Simulation summary

[HSE] SrLaAgSTe2 (space group Cmcm): mean atomic volume = 29.7 Å^3/atom
[DFT-LDA] CaZnO2 (space group Pnma), (001) surface, slab thickness = 16.0 Å: electron affinity χ = 4.77 eV
[AM05] Y2CoMnO6 (space group P21/c), (010) surface, 11.1 Å film: work function = 4.46 eV
[GGA-PBEsol] Ba6ScPbO2 (space group Fm-3m): bulk modulus B0 = 34 GPa
[HSE] SnC2N2S2 (space group P-1), Cl substituting for S (site 1 of 2), 1 in 8: calculated HOMO-LUMO gap = 1.875 eV, total magnetization of the cell = 1 μ_B, maximum local spin moment = 0.323 μ_B
[HSE] Cs2AlGaH4 (space group Pm): calculated bandgap energy = 1.55 eV
[rev-vdW-DF2] ZrTaSnTe6 (space group P1): DOS near EF (about ±0.4 eV) = 0.465 states/eV per atom
[HSE03] Hg3SeTe2 (space group I-4m2): calculated bandgap energy = 0.00 eV
[HSEsol] Zr4NiGe (space group I422), (100) surface, slab thickness = 13.0 Å: DOS near EF (about ±0.2 eV) = 0.854 states/eV per atom
[vdW-DF-cx] Ni3Ge2 (space group R-3m), (0001) surface, 18.3 Å film: DOS near EF (about ±0.2 eV) = 0.592 states/eV per atom
[vdW-DF-cx] Zn2NBr (space group Pna21), (100) surface, 12.4 Å film (remark: doubtful: it includes the strain energy of another functional's geometry): E_surf = 0.96 J/m^2
[HSE] Ta4AuSiC2 (space group P-6m2), (11-20) surface, slab thickness = 6.3 Å: calculated bandgap energy = 0.00 eV
[HISS] CaNiGe (space group P4/nmm): DOS near EF (about ±0.2 eV) = 0.497 states/eV per atom
[vdW-DF-C09] Pd4AuIn (space group C2/m), (100) surface, slab thickness = 12.6 Å: calculated bandgap energy = 0.00 eV
[DD-RSH-CAM] SrAlVO5 (space group C2/c), neutral vacancy on the vanadium sublattice (v_V), 32 atoms per supercell (remark: doubtful): calculated widest band gap in the vicinity of the Fermi level = 2.366 eV
[r²SCAN] RbMoTeO6 (space group P312), (11-20) surface, 10.7 Å film: ⟨dNN⟩ = 1.952 Å, height difference between the highest and lowest nuclei in the film = 10.39 Å, minimum nearest-neighbour distance = 1.707 Å